| Crystal | Symmetry | System | Functional | Remark | Result |
|---|---|---|---|---|---|
| Sc3Se2S2 | C2/m | +3% biaxial strain in the (001) plane | LDA (VWN) | - | near-Fermi-level density of states (DOS, window half-width ≈ 0.2 eV) 0.333 states/eV per atom |
| Hf$_2$Ru$_3$Ni | R$\bar{3}$m | - | r2SCAN meta-GGA | - | near-Fermi-level density of states (DOS, window half-width ≈ 0.2 eV) 1.083 states/eV per atom; isotropically averaged Drude plasma energy 3.482 eV; bare in-plane plasma frequency ω$_p$,ab 3.605 eV; intraband plasma energy for polarisation parallel to the c axis 3.221 eV; direction-averaged ρλ 10.52 10⁻¹⁶ Ω m²; (ρλ)_ab 9.798 10⁻¹⁶ Ω m² |
| Y$_2$Ni$_2$Sn | Immm | - | AM05 | - | near-Fermi-level density of states (DOS, window half-width ≈ 0.2 eV) 0.734 states/eV per atom |
| NaLaSSe | R3m | - | EV93 | - | harmonic average of the effective mass of holes over crystal directions 1.637 m₀ |
| W$_2$B | I4/mcm | - | OFR2 | - | near-Fermi-level density of states (DOS, window half-width ≈ 0.2 eV) 0.560 states/eV per atom |
| CsRhTe$_2$ | R$\bar{3}$m | - | PET-MAD-S 1.6 (machine-learned potential) | - | lowest q = 0 optical phonon frequency ν$_{opt}$ (minus sign if imaginary) 51.75 1/cm |
| ordered Mg$_{0.5}$Cd$_{0.5}$S | I$\bar{4}$2d | - | DFT (PBEsol) | - | cell volume per atom 24 Å3/atom |
| MgSn$_5$ | R32 | - | DFT-LDA | - | cell volume per atom 25 Å3/atom |
| Fe$_2$AlSi | P4/mmm | - | HSE06 hybrid DFT | - | lowest q = 0 optical phonon frequency ν$_{opt}$ (minus sign if imaginary) 213.6 1/cm |
| RbAlS2 | Ama2 | - | HSE06 hybrid DFT | - | formation energy from the elements -1.4 eV per atom |
| WPt2Cu | P4/mmm | - | r2SCAN meta-GGA | - | formation energy from the elements -0.3 eV per atom |
| monoclinic InGaAl2N3As | No. 8 | - | r2SCAN meta-GGA | doubtful | average high-frequency dielectric constant 7.244; orientationally averaged refractive index in the long-wavelength limit 2.691 |
| Ca$_2$Zn$_2$O$_2$SeTe | P3m1 | - | PET-OMat-S (machine-learned potential) | - | bulk modulus 54 GPa |
| ScNi$_2$Al | P6$_3$/mmc | - | rev-vdW-DF2 | - | near-Fermi-level density of states (DOS, window half-width ≈ 0.2 eV) 0.761 states/eV per atom |
| Fe$_4$Cu$_5$ | I4/mmm | - | DFT (PBEsol) | - | cell volume per atom 11 Å3/atom |
| Mg$_5$ZnO$_6$ | P4/mmm | under biaxial strain of +3% in the (001) plane | DFT (PBEsol) | - | calculated min. direct gap 3.453 eV |